First-principles data

- (101) surface of α-cristobalite SiO₂ with 4.9 Q³ silanols per nm², reaction O-H* + AlBr3 → O-AlBr2* + HBr (first ligand exchange), 1.63 nm² cell: HSE06-D3(BJ)//r2SCAN+rVV10 with a ωB97M-V cluster correction (remark: not checked against measurements) E_ads before reaction (negative = bound) -1.80 eV, ΔE_rxn (separated reactants → separated products) -1.39 eV, pre-desorption reaction energy E_rxn (vs. separated reactants) -1.72 eV, energy required to desorb the gaseous product 0.33 eV